{"compound": "K4ZnNiSe4", "space_group": "C2/m", "method": "DFT (r2SCAN)", "highest Γ-point phonon frequency of the simulation cell [cm⁻¹]": 262.1}
{"compound": "Al3PSb2", "space_group": "Imm2", "system": "+1.5% biaxial strain parallel to (001)", "method": "DD-r2SCANH", "calculated band gap E_g [eV]": 1.54}
{"compound": "RbCsAg3AuP2", "space_group": "Cm", "method": "hybrid DFT (HSE06)", "V/N [Å³ per atom]": 33.6}
{"compound": "SrCO3", "space_group": "R3m", "method": "DFT (LDA)", "remark": "doubtful: it includes the strain energy of another functional's geometry", "formation energy from the elements [eV/atom]": -2.54, "lab value": "SrCO3 (strontianite, Pnma): formation enthalpy -1218.7 kJ/mol (298 K)"}
{"compound": "Zn3SSe2", "space_group": "I-4m2", "system": "+0.8% biaxial strain in the (001) plane", "method": "hybrid DFT (HSE06)", "calculated minimum vertical band gap [eV]": 2.654}
{"compound": "PdPtGe2", "space_group": "Pmn21", "method": "HSE12s", "V/N [Å³ per atom]": 16.1}
{"compound": "Au2N2C2SO", "space_group": "Pm", "system": "using the Ag2N2C2SO cell parameters", "method": "r2SCAN+D3(BJ)", "remark": "without LO-TO splitting", "highest phonon wavenumber at q = 0 (without LO–TO splitting) [cm⁻¹]": 2239}
{"compound": "CoSi2", "space_group": "I4/mcm", "system": "4.5 GPa", "method": "hybrid DFT (HSE06)", "calculated band gap E_g [eV]": 0.00}